According to HSE06, C substituting for Si close to the interface between SiO2 and 4H-SiC(11-20) (2.1 Å from interface 2 in a-SiO2, coordinated by 4 O) (remark: one site in one model; involves a charge that breaks a bond of the interface's own; this method missed its lab check) has an isotropic hyperfine constant a_iso for C-13 on the atom carrying the most spin, charge state -1 of 65.7 MHz.
According to HSE06, C_O + H near the interface of amorphous HfO2 on amorphous InGaZnO4 (distance from interface 1 into the amorphous InGaZnO4: 0.9 Å) (remark: one site in one model; this method missed its lab check) has an isotropic hyperfine constant a_iso for C-13 on the atom carrying the most spin, charge state 0 of 67.5 MHz.
According to HSE06, C on O's site with added H near the interface of amorphous Al2O3 on β-Ga2O3(-201) (interface 1, 0.8 Å deep in β-Ga2O3) (remark: one site in one model; this method missed its lab check) has an isotropic hyperfine constant a_iso for C-13 on the atom carrying the most spin, charge state 0 of 99.1 MHz.